Relaxed structures from a DFT study of these cases:
- bis(ethylcyclopentadienyl)ruthenium adsorbed on a full inhibitor layer of (dimethylamino)dimethyl(octyl)silane (bound by SiMe2(nOct)(NMe2) + H* → SiC10H23* + C2H7N; 2.8 per nm²) on amorphous SiO2 with 4.1 OH per nm²
- the reaction O-[C10H23Si]* + Ru(EtCp)2 → O-Ru(EtCp)* + [C10H23Si]EtCp (Ru(EtCp)2 = bis(ethylcyclopentadienyl)ruthenium) at a full inhibitor layer of (dimethylamino)dimethyl(octyl)silane (bound by SiMe2(nOct)(NMe2) + H* → SiC10H23* + C2H7N; 2.8 per nm²) on amorphous SiO2 with 4.1 OH per nm²
- the reaction O-H* + Ru(EtCp)2 → O-Ru(EtCp)* + EtCpH (Ru(EtCp)2 = bis(ethylcyclopentadienyl)ruthenium) at a full inhibitor layer of (dimethylamino)dimethyl(octyl)silane (bound by SiMe2(nOct)(NMe2) + H* → SiC10H23* + C2H7N; 2.8 per nm²) on amorphous SiO2 with 4.1 OH per nm²
- bis(ethylcyclopentadienyl)ruthenium adsorbed on a full inhibitor layer of (dimethylamino)dimethyl(octyl)silane (bound by SiMe2(nOct)(NMe2) + H* → SiC10H23* + C2H7N; 2.8 per nm²), less one molecule per cell, on amorphous SiO2 with 4.1 OH per nm²
- the reaction O-H* + Ru(EtCp)2 → O-Ru(EtCp)* + EtCpH (Ru(EtCp)2 = bis(ethylcyclopentadienyl)ruthenium) at a full inhibitor layer of (dimethylamino)dimethyl(octyl)silane (bound by SiMe2(nOct)(NMe2) + H* → SiC10H23* + C2H7N; 2.8 per nm²), less one molecule per cell, on amorphous SiO2 with 4.1 OH per nm²
- the reaction O-[C10H23Si]* + Ru(EtCp)2 → O-Ru(EtCp)* + [C10H23Si]EtCp (Ru(EtCp)2 = bis(ethylcyclopentadienyl)ruthenium) at a full inhibitor layer of (dimethylamino)dimethyl(octyl)silane (bound by SiMe2(nOct)(NMe2) + H* → SiC10H23* + C2H7N; 2.8 per nm²), less one molecule per cell, on amorphous SiO2 with 4.1 OH per nm²

They can include metastable forms and reference structures, such as a clean host or a free molecule. Learned potentials proposed many of the starting structures, and made any amorphous part.

A slab (C30H78O60Si32), relaxed in r2SCAN+rVV10 with the first 34 atoms held:
200
Lattice="12.0481 0 0 -0.1842 12.0409 0 0 0 32.5" pbc="T T F"
H 6.495 8.504 6
H 1.397 2.37 6.221
H 5.891 4.253 6.189
H 11.44 11.547 6.236
O 0.269 11.591 6.618
O 0.771 2.226 6.933
O 8.161 3.645 7.092
H 10.633 4.226 7.212
Si 6.606 3.958 7.436
Si 6.571 8.685 7.449
Si 0.771 0.764 7.654
O 7.192 10.182 7.744
H 2.94 4.14 7.884
Si 9.444 3.98 8.027
O 5.941 2.668 8.148
O 7.549 7.546 8.092
O 5.076 8.57 8.086
O 2.237 0.405 8.21
O 6.488 5.182 8.481
O 9.145 0.083 8.704
O 11.695 0.874 8.784
O 9.067 5.368 8.81
O 3.884 10.753 8.875
O 9.703 2.679 8.951
Si 7.654 6.183 8.968
Si 7.948 10.878 9.001
Si 3.326 0.06 9.347
Si 10.2 1.178 9.301
Si 4.285 9.267 9.312
O 8.806 9.659 9.647
O 2.968 8.441 9.835
O 6.863 11.426 10.101
O 5.329 9.28 10.562
O 2.308 11.819 10.685
Si 3.016 4.298 9.333
O 3.036 5.894 9.467
O 4.474 1.16 9.66
Si 5.367 2.511 9.667
O 4.38 3.737 9.993
O 1.797 3.62 10.164
O 7.301 6.464 10.514
Si 2.861 7.023 10.575
O 6.541 2.624 10.794
O 10.348 1.091 10.904
Si 9.177 9.466 11.217
O 1.416 6.798 11.275
O 10.666 10 11.449
O 11.726 3.264 11.568
O 4.131 7.041 11.597
Si 1.292 3.322 11.677
Si 7.094 11.498 11.707
O 9.052 3.162 11.797
O 8.996 7.959 11.751
Si 10.459 2.339 11.943
Si 4.975 8.406 11.922
O 7.969 0.86 12.035
Si 7.61 2.433 12.003
Si 7.659 7.06 11.965
Si 1.993 0.303 12.125
O 8.145 10.343 12.107
O 1.97 1.936 12.214
O 0.296 11.848 12.305
O 6.406 7.95 12.526
O 1.664 4.587 12.659
Si 1.144 6.132 12.73
Si 11.425 10.607 12.734
O 5.844 11.366 12.726
O 3.991 9.278 12.863
O 7.964 5.887 13.015
O 0.311 9.383 13.229
O 11.652 6.206 13.255
O 2.709 11.62 13.263
O 10.762 1.793 13.431
O 7.08 2.767 13.497
O 1.905 7.164 13.748
O 10.347 11.196 13.808
Si 3.354 10.297 13.954
H 4.818 4.684 14.255
Si 1.132 8.501 14.308
H 7.874 10.231 14.315
Si 5.926 11.335 14.383
Si 10.291 0.646 14.471
Si 8.488 5.696 14.537
O 9.195 4.229 14.708
O 8.738 0.969 14.775
Si 11.227 6.576 14.802
O 9.633 6.825 14.849
H 4.82 7.729 14.796
Si 7.389 1.881 14.851
O 2.268 9.496 14.872
O 7.101 10.345 14.877
O 4.523 10.77 14.94
O 6.204 0.789 14.968
H 10.106 4.226 15.038
C 4.633 4.688 15.333
O -0.017 7.912 15.303
H 3.588 4.978 15.476
O 7.285 5.796 15.571
H 4.767 3.67 15.704
O 11.621 5.31 15.72
O 11.152 0.696 15.825
C 5.115 7.637 15.843
H 5.864 8.405 16.045
H 7.841 3.582 16.145
O 7.309 2.779 16.189
Si 5.739 5.922 16.177
H 9.881 9.752 16.327
H 2.14 0.269 16.438
H 2.022 3.585 16.405
H 4.231 7.86 16.447
H 0.581 2.603 16.677
H 0.69 10.185 16.762
H 8.653 10.886 16.905
H 4.644 0.617 17.108
C 1.176 3.427 17.079
H 1.958 6.588 17.052
C 9.649 10.485 17.105
Si 10.952 11.812 17.223
Si 0.157 4.963 17.253
H 3.331 10.409 17.281
C 0.567 11.009 17.473
C 1.795 11.919 17.451
C 1.181 6.419 17.811
H 0.556 7.321 17.79
H 7.16 0.901 17.918
H 10.079 3.893 17.893
C 3.066 11.238 17.947
H 1.583 3.109 18.043
C 5.943 5.65 18.013
H 5.809 10.743 17.967
C 4.419 0.163 18.079
H 1.796 0.757 18.079
H 7.733 6.852 18.109
H 9.6 9.945 18.056
H 6.411 4.671 18.181
C 10.695 4.695 18.309
H 9.788 1.448 18.413
H 10.083 5.6 18.356
H 4.958 5.6 18.497
H 6.277 7.725 18.525
H 0.504 10.526 18.459
C 10.733 0.937 18.614
C 5.491 11.548 18.643
H 4.107 0.981 18.739
C 6.785 6.76 18.652
H 11.503 1.697 18.762
H 3.507 7.587 18.786
C 6.839 0.469 18.872
H 2.861 10.791 18.929
H 2.463 5.394 19.236
C 1.838 6.295 19.188
H 8.123 2.939 19.288
H 10.944 4.41 19.335
H 9.403 7.826 19.289
H 7.513 11.945 19.26
H 5.734 2.237 19.415
H 2.084 8.42 19.36
C 2.689 7.518 19.514
H 10.611 0.39 19.553
H 11.678 8.884 19.612
H 5.239 11.065 19.596
C 6.513 1.6 19.844
H 1.068 6.174 19.958
C 7.062 6.549 20.137
C 7.717 2.465 20.186
H 7.607 5.607 20.274
C 9.312 7.747 20.379
H 4.968 8.734 20.399
H 7.364 8.644 20.526
H 8.519 1.873 20.635
H 6.104 6.426 20.655
H 9.798 6.803 20.659
C 11.55 8.898 20.701
H 9.62 9.856 20.688
H 6.093 1.171 20.763
C 7.844 7.69 20.781
H 7.451 3.259 20.888
C 3.266 7.534 20.921
H -0.148 11.026 20.94
C 10.062 8.907 21.021
H 3.6 9.656 20.97
H 1.317 10.047 21.047
H 3.827 6.609 21.103
H -0.061 7.96 21.064
C 4.171 8.737 21.152
C 0.255 10.076 21.3
H 2.448 7.544 21.653
H 7.788 7.604 21.873
H 6.363 10.155 21.962
H 9.922 8.876 22.109
H 0.174 10.078 22.39
C 4.793 8.804 22.539
H 4.959 10.943 22.646
H 5.43 7.925 22.696
C 5.614 10.071 22.757
H 4.004 8.75 23.299
C 6.302 10.109 24.114
H 6.99 9.267 24.226
H 6.877 11.027 24.249
H 5.573 10.049 24.925

A slab (C30H78O60Si32), relaxed in r2SCAN+rVV10 with the first 34 atoms held:
200
Lattice="12.0481 0 0 -0.1842 12.0409 0 0 0 32.5" pbc="T T F"
H 6.495 8.504 6
H 1.397 2.37 6.221
H 5.891 4.253 6.189
H 11.44 11.547 6.236
O 0.269 11.591 6.618
O 0.771 2.226 6.933
O 8.161 3.645 7.092
H 10.633 4.226 7.212
Si 6.606 3.958 7.436
Si 6.571 8.685 7.449
Si 0.771 0.764 7.654
O 7.192 10.182 7.744
H 2.94 4.14 7.884
Si 9.444 3.98 8.027
O 5.941 2.668 8.148
O 7.549 7.546 8.092
O 5.076 8.57 8.086
O 2.237 0.405 8.21
O 6.488 5.182 8.481
O 9.145 0.083 8.704
O 11.695 0.874 8.784
O 9.067 5.368 8.81
O 3.884 10.753 8.875
O 9.703 2.679 8.951
Si 7.654 6.183 8.968
Si 7.948 10.878 9.001
Si 3.326 0.06 9.347
Si 10.2 1.178 9.301
Si 4.285 9.267 9.312
O 8.806 9.659 9.647
O 2.968 8.441 9.835
O 6.863 11.426 10.101
O 5.329 9.28 10.562
O 2.308 11.819 10.685
Si 3.011 4.292 9.329
O 3.038 5.89 9.441
O 4.476 1.159 9.661
Si 5.365 2.512 9.668
O 4.375 3.735 9.993
O 1.792 3.608 10.155
O 7.309 6.438 10.532
Si 2.865 7.012 10.557
O 6.532 2.63 10.808
O 10.321 1.085 10.909
O 1.419 6.772 11.244
Si 9.205 9.465 11.208
O 10.699 9.981 11.453
O 11.726 3.238 11.573
O 4.146 7.02 11.567
Si 1.293 3.309 11.672
O 9.002 7.956 11.719
Si 7.102 11.459 11.711
O 9.039 3.149 11.828
Si 4.957 8.4 11.906
Si 10.452 2.326 11.956
Si 7.591 2.429 12.02
Si 7.651 7.091 11.966
Si 1.994 0.293 12.127
O 7.9 0.849 12.092
O 8.197 10.358 12.09
O 1.972 1.924 12.214
O 0.305 11.826 12.316
O 6.4 8.004 12.51
O 1.685 4.571 12.642
Si 1.164 6.118 12.709
O 5.854 11.226 12.72
O 3.937 9.24 12.836
Si 11.43 10.589 12.755
O 7.925 6.028 13.14
O 11.686 6.185 13.251
O 0.291 9.36 13.284
O 2.714 11.611 13.266
O 10.732 1.788 13.448
O 7.083 2.77 13.534
O 1.952 7.162 13.692
O 10.368 11.207 13.823
Si 3.33 10.265 13.933
Si 1.155 8.456 14.315
Si 5.937 11.206 14.37
Si 10.292 0.637 14.496
Si 8.305 6.263 14.712
O 8.746 0.979 14.849
Si 7.355 1.793 14.815
Si 11.254 6.527 14.804
O 9.73 7.034 14.795
H 7.178 9.374 14.848
O 6.208 0.678 14.902
O 2.274 9.47 14.883
O 7.164 10.336 14.938
O 4.522 10.675 14.92
H 4.22 6.427 15.179
O 0.1 7.803 15.347
O 7.197 7.21 15.425
O 8.564 4.875 15.459
H 7.894 4.203 15.671
H 5.032 4.943 15.699
O 11.565 5.245 15.697
O 11.123 0.707 15.871
C 4.706 5.934 16.026
H 10.45 9.545 15.995
O 7.202 2.763 16.124
H 1.071 2.731 16.368
H 9.003 10.413 16.498
H 2.239 4.046 16.557
H 4.757 9.021 16.6
H 1.326 11.282 16.558
Si 6.12 6.953 16.681
H 3.948 5.791 16.803
C 10.026 10.159 16.79
H 7.618 2.464 16.936
C 1.372 3.562 17.013
Si -0.061 4.73 17.216
Si 11.017 11.689 17.164
C 5.511 8.603 17.266
H 10.376 2.896 17.359
H 6.313 9.337 17.362
H 0.621 9.164 17.523
C 0.762 11.304 17.497
H 1.058 6.863 17.576
H 7.122 4.997 17.714
H 9.971 9.539 17.689
H 9.619 4.438 17.774
H 8.997 6.729 17.816
C 10.513 3.831 17.908
H 3.055 9.987 17.931
H 1.688 3.138 17.971
H 1.378 0.078 18.091
C 6.962 6.021 18.069
H 11.439 6.897 18.058
C 0.312 6.307 18.158
H 5.052 8.478 18.25
C 0.926 9.956 18.212
H 9.425 0.737 18.548
C 8.28 6.569 18.632
C 10.464 0.43 18.689
C 2.343 9.686 18.708
H 2.481 8.607 18.849
H 7.913 8.701 18.811
H 6.229 5.931 18.883
H 11.031 1.295 19.034
H 10.622 3.594 18.969
H 2.817 6.435 19.072
H 0.236 9.887 19.065
H 8.732 5.806 19.277
C 8.162 7.849 19.453
H 10.258 8.353 19.518
H 10.291 11.726 19.49
C 0.744 6.293 19.626
H 2.369 4.853 19.674
H 4.81 10.503 19.715
C 2.212 5.926 19.835
H 2.529 11.467 19.923
H 0.587 7.296 20.043
C 2.684 10.385 20.018
H 0.107 5.626 20.218
H 7.328 7.751 20.16
C 9.442 8.149 20.225
H 4.281 9.031 20.501
C 4.114 10.117 20.469
H 4.76 6.621 20.591
H 8.931 10.187 20.676
H 9.749 7.25 20.775
H 1.987 10.044 20.796
C 2.727 6.331 21.211
C 9.318 9.308 21.203
H 11.339 10.049 21.156
H 4.452 5.036 21.275
C 4.221 6.102 21.395
H 2.513 7.397 21.364
H 6.575 10.872 21.47
C 4.464 10.704 21.828
H 4.282 11.786 21.822
H 10.854 0.414 21.912
C 10.636 9.642 21.894
H 2.169 5.797 21.99
H 8.565 9.057 21.962
H 6.771 6.866 22.076
H 6.092 9.353 22.185
C 5.91 10.434 22.223
H 9.004 11.949 22.195
H 11.089 8.711 22.258
H 3.793 10.288 22.59
C 9.998 11.999 22.645
C 4.746 6.593 22.738
H 6.477 5.322 22.846
H 4.51 7.659 22.846
C 6.246 6.391 22.913
C 10.501 10.621 23.057
H 10.119 0.63 23.503
H 4.213 6.083 23.549
H 11.472 10.726 23.551
C 6.272 10.967 23.602
H 6.322 0.01 23.651
H 9.824 10.19 23.805
H 7.311 10.75 23.858
C 6.771 6.954 24.226
H 7.845 6.793 24.334
H 6.587 8.03 24.289
H 5.637 10.523 24.372
H 6.276 6.485 25.079

A slab (C44H96O60RuSi32), relaxed in r2SCAN+rVV10 with the first 34 atoms held:
233
Lattice="12.0481 0 0 -0.1842 12.0409 0 0 0 32.5" pbc="T T F"
H 6.495 8.504 6
H 1.397 2.37 6.221
H 5.891 4.253 6.189
H 11.44 11.547 6.236
O 0.269 11.591 6.618
O 0.771 2.226 6.933
O 8.161 3.645 7.092
H 10.633 4.226 7.212
Si 6.606 3.958 7.436
Si 6.571 8.685 7.449
Si 0.771 0.764 7.654
O 7.192 10.182 7.744
H 2.94 4.14 7.884
Si 9.444 3.98 8.027
O 5.941 2.668 8.148
O 7.549 7.546 8.092
O 5.076 8.57 8.086
O 2.237 0.405 8.21
O 6.488 5.182 8.481
O 9.145 0.083 8.704
O 11.695 0.874 8.784
O 9.067 5.368 8.81
O 3.884 10.753 8.875
O 9.703 2.679 8.951
Si 7.654 6.183 8.968
Si 7.948 10.878 9.001
Si 3.326 0.06 9.347
Si 10.2 1.178 9.301
Si 4.285 9.267 9.312
O 8.806 9.659 9.647
O 2.968 8.441 9.835
O 6.863 11.426 10.101
O 5.329 9.28 10.562
O 2.308 11.819 10.685
Si 3.014 4.29 9.33
O 3.051 5.889 9.435
O 4.477 1.157 9.662
Si 5.369 2.51 9.665
O 4.373 3.727 9.998
O 1.789 3.618 10.159
O 7.332 6.425 10.544
Si 2.863 7.009 10.549
O 6.562 2.635 10.765
O 10.327 1.081 10.914
O 1.406 6.762 11.217
Si 9.194 9.468 11.213
O 10.686 9.993 11.465
O 11.736 3.219 11.603
O 4.136 7.019 11.569
Si 1.299 3.312 11.677
O 9.002 7.96 11.737
Si 7.103 11.478 11.704
O 9.064 3.144 11.831
Si 4.963 8.394 11.899
Si 10.461 2.306 11.987
Si 7.596 2.456 12.005
Si 7.66 7.078 11.987
Si 1.977 0.299 12.119
O 7.887 0.869 12.096
O 8.184 10.363 12.09
O 1.988 1.93 12.215
O 0.282 11.851 12.322
O 6.398 7.99 12.506
O 1.688 4.581 12.644
Si 1.152 6.124 12.689
O 5.835 11.225 12.677
O 3.952 9.239 12.833
Si 11.379 10.637 12.772
O 7.928 6.047 13.196
O 11.675 6.181 13.245
O 2.689 11.609 13.258
O 0.23 9.419 13.353
O 10.739 1.784 13.495
O 7.042 2.891 13.46
O 1.927 7.196 13.649
O 10.28 11.258 13.801
Si 3.338 10.274 13.907
Si 1.136 8.475 14.305
Si 5.916 11.324 14.318
Si 10.165 0.665 14.532
H 4.519 6.482 14.579
O 6.121 0.817 14.744
O 8.652 1.159 14.813
Si 7.237 1.988 14.825
Si 8.257 6.313 14.781
Si 11.269 6.509 14.805
O 9.74 6.975 14.863
O 2.293 9.46 14.855
H 7.25 9.568 14.853
O 4.514 10.752 14.882
O 7.166 10.527 14.96
H 5.32 5.062 15.254
O 7.225 7.427 15.395
O 0.116 7.786 15.354
C 4.814 5.995 15.514
H 4.333 3.17 15.596
H 10.204 9.528 15.632
O 8.33 4.985 15.656
O 11.652 5.23 15.695
H 7.679 4.24 15.838
O 10.89 0.558 15.98
H 3.857 0.6 16.131
O 6.969 2.904 16.1
H 3.893 5.76 16.052
H 1.368 11.173 16.205
Si 5.952 7.136 16.444
H 4.15 8.878 16.401
C 4.181 2.755 16.58
C 10.109 9.856 16.664
H 7.953 0.015 16.842
H 5.696 9.595 16.844
C 3.953 1.393 16.853
C 5.077 8.702 16.942
H 9.046 10.021 16.862
H 0.986 2.779 16.979
H 1.724 6.692 17.121
Si 11.07 11.393 17.08
H 11.302 2.601 17.246
C 0.875 11.168 17.178
H 8.798 2.523 17.254
Si -0.068 4.983 17.299
H 10.438 9.031 17.302
H 1.448 9.092 17.252
C 0.138 3.158 17.558
H 2.329 5.132 17.637
H 1.42 0.024 17.699
C 7.754 0.655 17.69
Ru 5.902 2.026 17.796
C 4.288 3.486 17.812
H 9.618 5.338 17.82
C 1.518 5.852 17.792
H 4.467 4.543 17.915
H 7.183 5.569 17.934
H 8.456 7.703 17.923
H 4.826 8.596 18.001
C 1.256 9.897 17.964
C 8.588 1.854 18.087
C 6.664 6.52 18.064
H 10.563 6.781 18.18
C 3.938 1.261 18.274
C 10.556 5.69 18.254
H 3.295 10.483 18.323
H 9.547 1.575 18.53
H 0.33 2.936 18.612
C 7.615 7.594 18.615
H 7.115 8.572 18.618
H 0.415 9.542 18.575
C 6.89 0.304 18.732
H 3.788 0.345 18.816
H 5.845 6.343 18.774
H 6.147 11.422 18.819
C 4.103 2.553 18.881
C 2.463 10.044 18.887
C 10.668 11.767 18.877
C 7.646 2.458 19.102
H 3.513 7.165 19.099
H 9.612 11.69 19.135
H 11.242 0.688 19.22
H 8.26 4.483 19.191
C 1.542 6.336 19.249
H 2.808 9.049 19.182
H 10.585 5.429 19.313
H 1.001 7.287 19.326
H 11.189 10.995 19.453
C 6.831 1.42 19.626
H 9.958 8.437 19.601
H 3.474 5.541 19.727
C 2.958 6.506 19.778
C 7.963 3.693 19.876
H 1 5.645 19.908
H 1.807 11.833 19.93
C 8.165 7.339 20.014
H 2.026 3.842 20.12
H 8.612 6.343 20.052
C 2.199 10.834 20.164
C 3.947 2.851 20.337
H 10.007 3.141 20.384
H 7.068 4.052 20.394
C 9.223 8.36 20.413
H 6.266 1.464 20.546
H 1.908 2.13 20.513
H 8.773 9.358 20.498
H 4.223 11.511 20.511
H 4.526 3.742 20.598
C 2.475 3.043 20.707
H 7.346 7.336 20.744
H 1.405 10.335 20.734
H 4.348 2.025 20.929
C 9.09 3.46 20.887
H 4.959 7.983 20.947
H 11.831 8.792 21.045
C 3.439 10.956 21.043
C 3.048 7.038 21.199
H 3.857 9.957 21.211
H 2.486 7.978 21.28
H 9.312 4.375 21.441
H 5.058 6.336 21.523
H 8.819 2.684 21.607
C 4.489 7.269 21.637
H 10.281 6.962 21.652
C 9.958 8.011 21.7
H 2.369 3.292 21.765
H 2.558 6.336 21.886
C 11.186 8.886 21.928
H 10.883 9.94 21.973
H 2.861 0.54 22.241
C 3.189 11.622 22.389
H 9.268 8.081 22.548
H 5.314 0.477 22.616
H 6.44 8.89 22.749
H 2.5 11.002 22.978
H 0.238 7.479 23.124
C 4.632 7.775 23.065
C -0.055 8.534 23.174
H 4 8.663 23.204
H 0.88 9.106 23.166
C 4.47 11.848 23.182
H 6.704 7.239 23.262
H 5.012 10.899 23.263
C 6.071 8.117 23.434
H 4.245 7.021 23.761
H 3.885 1.338 24.51
C 11.253 8.803 24.478
H 10.942 9.85 24.538
C 4.408 0.38 24.569
H 10.357 8.187 24.566
C 6.223 8.587 24.874
H 5.341 0.542 25.111
H 7.257 8.851 25.105
H 5.604 9.466 25.069
H 3.604 11.747 25.165
H 11.883 8.593 25.344
H 5.913 7.807 25.574

A slab (C37H86O60RuSi32), relaxed in r2SCAN+rVV10 with the first 34 atoms held:
216
Lattice="12.0481 0 0 -0.1842 12.0409 0 0 0 32.5" pbc="T T F"
H 6.495 8.504 6
H 1.397 2.37 6.221
H 5.891 4.253 6.189
H 11.44 11.547 6.236
O 0.269 11.591 6.618
O 0.771 2.226 6.933
O 8.161 3.645 7.092
H 10.633 4.226 7.212
Si 6.606 3.958 7.436
Si 6.571 8.685 7.449
Si 0.771 0.764 7.654
O 7.192 10.182 7.744
H 2.94 4.14 7.884
Si 9.444 3.98 8.027
O 5.941 2.668 8.148
O 7.549 7.546 8.092
O 5.076 8.57 8.086
O 2.237 0.405 8.21
O 6.488 5.182 8.481
O 9.145 0.083 8.704
O 11.695 0.874 8.784
O 9.067 5.368 8.81
O 3.884 10.753 8.875
O 9.703 2.679 8.951
Si 7.654 6.183 8.968
Si 7.948 10.878 9.001
Si 3.326 0.06 9.347
Si 10.2 1.178 9.301
Si 4.285 9.267 9.312
O 8.806 9.659 9.647
O 2.968 8.441 9.835
O 6.863 11.426 10.101
O 5.329 9.28 10.562
O 2.308 11.819 10.685
Si 3.017 4.299 9.332
O 3.042 5.895 9.465
O 4.476 1.159 9.663
Si 5.365 2.514 9.663
O 4.379 3.737 9.993
O 1.8 3.613 10.157
O 7.309 6.455 10.518
Si 2.861 7.022 10.575
O 6.553 2.639 10.772
O 10.363 1.107 10.903
Si 9.178 9.468 11.217
O 1.418 6.788 11.272
O 10.662 10.012 11.454
O 11.739 3.278 11.574
O 4.129 7.045 11.6
Si 1.305 3.325 11.676
O 9.004 7.961 11.74
Si 7.106 11.506 11.705
O 9.063 3.174 11.825
Si 10.474 2.35 11.948
Si 4.985 8.4 11.925
O 7.995 0.869 11.975
Si 7.62 2.435 11.973
Si 7.674 7.054 11.969
Si 1.992 0.302 12.123
O 8.141 10.342 12.116
O 1.972 1.932 12.214
O 0.302 11.834 12.306
O 6.418 7.952 12.52
O 1.704 4.582 12.651
Si 1.162 6.121 12.733
Si 11.438 10.592 12.741
O 5.873 11.416 12.762
O 4.027 9.279 12.892
O 8.002 5.908 13.036
O 0.308 9.357 13.232
O 11.68 6.171 13.267
O 2.712 11.617 13.258
O 10.781 1.789 13.428
O 7.036 2.716 13.46
O 1.934 7.166 13.732
O 10.387 11.188 13.836
Si 3.338 10.292 13.955
Si 1.13 8.473 14.314
H 7.803 10.119 14.317
Si 5.909 11.305 14.406
Si 10.291 0.645 14.455
Si 8.379 5.873 14.625
O 8.71 0.911 14.662
H 4.402 5.218 14.737
Si 7.419 1.88 14.809
Si 11.245 6.51 14.822
O 9.673 6.852 14.849
O 2.255 9.494 14.874
O 7.068 10.31 14.911
O 6.204 0.765 15.049
O 4.491 10.79 14.958
O 8.857 4.399 15.056
O 0.016 7.859 15.317
O 7.14 6.437 15.459
H 4.506 8.111 15.531
H 8.301 3.918 15.715
O 11.695 5.277 15.731
H 5.065 3.983 15.826
C 4.657 4.995 15.778
O 11.056 0.751 15.861
O 7.32 2.687 16.18
H 10.126 9.712 16.254
H 3.723 5.014 16.351
H 0.561 2.503 16.476
Si 5.833 6.271 16.452
C 4.973 7.913 16.498
H 1.983 3.522 16.747
H 5.659 8.737 16.706
H 8.737 10.704 16.693
H 1.164 11.423 16.72
C 9.74 10.404 17.007
Ru 5.932 1.49 17.143
C 1.003 3.245 17.145
H 4.18 7.919 17.25
Si 11.944 4.735 17.272
Si 10.854 11.878 17.259
H 0.211 9.235 17.378
H 3.11 1.34 17.473
H 9.797 3.515 17.516
H 1.55 6.487 17.584
C 0.562 11.337 17.633
H 2.731 9.752 17.694
H 9.643 5.221 17.938
H 8.261 7.072 17.893
H 9.636 9.843 17.941
H 4.366 11.147 17.92
C 4.036 1.279 18.024
C 10.291 4.344 18.026
H 1.156 2.776 18.121
H 7.005 4.861 18.091
C 6.505 5.839 18.142
H -0.04 6.991 18.077
C 0.635 9.892 18.141
C 0.682 6.169 18.177
C 4.789 0.098 18.273
H 9.401 1.314 18.412
H 2.059 8.316 18.419
H 1.01 12.025 18.36
C 2.043 9.407 18.474
C 10.384 0.895 18.644
C 4.754 2.392 18.601
H 4.453 3.429 18.559
C 7.48 6.907 18.647
H 6.96 7.87 18.737
H 7.757 11.662 18.744
H 11.058 1.726 18.857
H 5.675 5.722 18.851
C 5.992 0.461 18.971
H -0.003 9.768 19.027
H 10.371 4.093 19.087
C 5.951 1.89 19.197
H 3.173 5.771 19.211
H 6.532 10.533 19.267
H 4.628 9.366 19.435
C 6.891 11.558 19.402
H 2.341 4.26 19.524
H 9.961 7.627 19.51
H 10.293 0.298 19.557
C 1.088 6.022 19.647
H 6.705 2.479 19.698
C 2.415 5.302 19.856
H 8.572 5.575 19.936
C 2.561 9.801 19.851
H 2.697 10.886 19.926
C 8.145 6.583 19.979
H 1.174 7.017 20.102
H 3.72 8.008 20.051
H 0.301 5.509 20.215
C 3.868 9.089 20.175
C 9.239 7.579 20.337
H 8.805 8.587 20.413
H 1.81 9.53 20.607
H 4.978 5.173 20.806
H 7.389 6.561 20.773
C 7.335 11.78 20.846
H 7.977 0.722 20.966
H 11.636 8.483 21.051
H 6.452 8.914 21.103
H 8.073 11.031 21.141
H 4.225 3.652 21.238
C 2.897 5.35 21.302
C 4.266 4.715 21.505
H 10.452 6.259 21.517
H 6.492 11.715 21.536
H 2.934 6.398 21.629
C 9.984 7.247 21.621
C 4.403 9.354 21.574
H 5.533 7.538 21.667
H 4.555 10.431 21.714
C 5.703 8.607 21.842
H 2.161 4.859 21.951
C 11.055 8.278 21.958
H 10.572 9.227 22.23
H 6.872 4.792 22.331
H 3.651 9.054 22.315
H 9.267 7.158 22.445
H 6.221 3.246 22.837
H 0.479 6.94 22.761
C 4.809 4.866 22.919
C 6.222 4.316 23.074
C -0.041 7.853 23.072
H 4.806 5.928 23.196
H 0.733 8.619 23.191
C 6.251 8.816 23.246
H 7.184 8.269 23.398
H 6.452 9.874 23.436
H 4.14 4.366 23.63
H 5.538 8.476 24.001
H 10.601 6.797 24.353
C 11.317 7.619 24.41
C 6.795 4.539 24.467
H 7.808 4.144 24.557
H 6.83 5.606 24.705
H 10.771 8.511 24.728
H 6.179 4.054 25.228
H -0.011 7.373 25.191
